crystal & case & functional & remark & ΔH(298 K) of reaction [eV] \\
\hline
reaction between 1 mol of MoO$_{2}$I$_{2}$ gas and 3/2 mol of HCHO gas giving 1 mol of solid Mo, 3/2 mol of CO$_{2}$ gas, 1/2 mol of H$_{2}$O gas and 2 mol of HI gas & - & ωB97M(2) with measured sublimation enthalpies & the same calculation in ωB97M-V missed its lab check & -0.68 \\
the reaction Rh(cod)Cp(g) + 1/4 CH3OH(g) → Rh(s) + cod(g) + CpH(g) + 1/4 CO(g) & cod: 1,5-cyclooctadiene & ωB97M(2) with measured sublimation enthalpies & the same calculation in ωB97M-V missed its lab check & 0.83 \\
the reaction RuCl2(CO)3(g) + H2(g) → Ru(s) + 3 CO(g) + 2 HCl(g) & - & ωB97M-V with measured sublimation enthalpies & this method missed its lab check & 0.58 \\
the reaction Ta((CH3)3CN)(N(CH3)2)3(g) + 2 SiH3CH3(g) → TaSi2(s) + CH3C(CH2)CH3(g) + 1/3 CH3CHCH2(g) + 3 CH3NCH2(g) + HCN(g) + 13/2 H2(g) & - & ωB97M(2) with measured sublimation enthalpies and rev-vdW-DF2's formation energy of the solid & the same calculation in ωB97M-V missed its lab check & 6.29 \\
Ir(s) growth from the gas-phase reactants Ir(CH$_{2}$CHCH$_{2}$)$_{3}$ + 18 H$_{2}$O with 9 CO$_{2}$ and 51/2 H$_{2}$ as gaseous by-products & - & CCSD(T) with measured sublimation enthalpies & - & 6.60 \\
the reaction Mo(PF3)6(g) + 2 SiCl4(g) + 4 H2(g) → MoSi2(s) + 6 PF3(g) + 8 HCl(g) & - & ωB97M(2) with measured sublimation enthalpies and rev-vdW-DF2's formation energy of the solid & the same calculation in ωB97M-V missed its lab check & 7.49 \\
reaction 1/2 [NiCl2]2(g) + 6 SiH2I2(g) → NiSi2(s) + 3 SiI4(g) + SiCl2(g) + 6 H2(g) & - & ωB97M-V with measured sublimation enthalpies and rev-vdW-DF2's formation energy of the solid & this method missed its lab check & -1.88 \\
the reaction Ti(N(CH3)2)2Cl2(g) + Al(CH3)3(g) + 3/2 H2(g) → TiAl(s) + 2 CH3NCH2(g) + 3 CH4(g) + 2 HCl(g) & - & ωB97M(2) with measured sublimation enthalpies and rev-vdW-DF2's formation energy of the solid & the same calculation in ωB97M-V missed its lab check & 2.94 \\
reaction Co(Me-amd)2(g) + Al(C2H5)3(g) → CoAl(s) + 2 CH3CN(g) + 4 C2H4(g) + 2 HCN(g) + 9/2 H2(g) & Me-amd: N,N'-dimethylacetamidinate & ωB97M-V with measured sublimation enthalpies and rev-vdW-DF2's formation energy of the solid & this method missed its lab check & 4.98 \\
reaction Ir(acac)(CO)2(g) + Al(CH3)3(g) → IrAl(s) + CH3C(O)CHCCH2(g) + 2/3 CH3CCH(g) + 3 CO(g) + 11/3 H2(g) & acac: acetylacetonate & ωB97M(2) with measured sublimation enthalpies and rev-vdW-DF2's formation energy of the solid & the same calculation in ωB97M-V missed its lab check & 4.56 \\
reaction Ni(iPr-dad)2(g) + 1/2 Si2Cl6(g) + 3/2 H2(g) → NiSi(s) + 4 CH3C(CH2)NH2(g) + 2 C2H2(g) + 3 HCl(g) & iPr-dad: 1,4-diisopropyl-1,4-diazabutadiene & ωB97M(2) with measured sublimation enthalpies and rev-vdW-DF2's formation energy of the solid & the same calculation in ωB97M-V missed its lab check & 6.63 \\